[rev-vdW-DF2] the reaction MoOF2* → MoF2* + O* on Mo(321): r(Mo···O) of the scissile bond in the transition structure = 3.17 Å, imaginary frequency of the transition state (magnitude, rigid slab) = 117 cm⁻¹, net atomic Bader charges summed over the adsorbate in the transition state = -1.69 e, ZPE correction to the forward barrier = -0.02 eV
[rev-vdW-DF2] Mo(NH)(CO)* → Mo(NH)* + CO* on the Mo/N-terminated β-Mo₂N(001) surface (remark: an earlier saddle may be higher): r(Mo···O) of the scissile bond in the transition structure = 2.72 Å, imaginary frequency of the transition state (magnitude, rigid slab) = 38 cm⁻¹, net atomic Bader charges summed over the adsorbate in the transition state = -1.30 e, ZPE correction to the forward barrier = -0.05 eV
[rev-vdW-DF2] the reaction Mo(OH)* → Mo* + OH* on Si-terminated tetragonal MoSi2(112) (remark: the saddle is mainly another motion than the bond's breaking): r(Mo···O) of the scissile bond in the transition structure = 4.15 Å, imaginary frequency of the transition state (magnitude, rigid slab) = 372 cm⁻¹, net atomic Bader charges summed over the adsorbate in the transition state = -0.81 e, ZPE correction to the forward barrier = -0.01 eV